Calculated properties

potassium sodium zinc hydride (KNa2ZnH5) (Immm), (001)-plane biaxial strain: -1.5% by PBEsol → calculated minimum vertical band gap 1.653 eV